Computed values

Formula  Symmetry  Case  Theory  Full width at half-maximum (FWHM) of the defect-related PL band at 300 K [eV]  Huang–Rhys parameter S of the defect center
α-Al2O3  #167  Mg atom occupying an Al lattice site (Mg(Al))  the study of a defect (r²SCAN, along one configuration coordinate)  0.81  18.4
CaZnOS  #186  In atom occupying a Ca lattice site (In(Ca))  the study of a defect (r²SCAN, along one configuration coordinate)  0.52  14.8
ordered Mg0.25Cd0.75S  #215  Na atom occupying a Mg lattice site (Na(Mg))  the study of a defect (r²SCAN+rVV10, along one configuration coordinate)  0.37  20.3
B3 AlP  -  Cu atom occupying an Al lattice site (Cu(Al))  the study of a defect (r²SCAN, along one configuration coordinate)  0.24  3.7
AgMoO2(PO4)  #14  Ge atom occupying a P lattice site (Ge(P))  the study of a defect (r²SCAN, along one configuration coordinate)  0.64  22.9
SrBi2O4  #12  Ni atom occupying a Bi lattice site (Ni(Bi))  the study of a defect (r²SCAN+rVV10, along one configuration coordinate)  0.59  19.0
Ba3Y2O6  I4/mmm  Co on Y's site  the study of a defect (r²SCAN, along one configuration coordinate)  0.65  21.5
Hf(CN2)2  #60  Rh atom occupying a Hf lattice site (Rh(Hf))  the study of a defect (r²SCAN, along one configuration coordinate)  0.56  3.5
Ba3Te2O9  #194  vanadium atom occupying a Te lattice site  the study of a defect (r²SCAN, along one configuration coordinate)  0.73  24.7
Sc2O3  #167  As atom occupying an O lattice site (As(O))  the study of a defect (r²SCAN, along one configuration coordinate)  0.63  16.9
6H-SiC  #186  Sc atom occupying a Si lattice site (Sc(Si))  the study of a defect (r²SCAN, along one configuration coordinate)  0.43  4.6
ordered Mg0.75Hg0.25S  #215  O atom occupying a S lattice site (O(S))  the study of a defect (r²SCAN, along one configuration coordinate)  0.49  32.4
monoclinic Ga2Se3  -  Mg atom occupying a Ga lattice site (Mg(Ga))  the study of a defect (r²SCAN, along one configuration coordinate)  0.30  9.2
β-CdP2  -  Zn atom occupying a P lattice site (Zn(P))  the study of a defect (r²SCAN, along one configuration coordinate)  0.39  35.5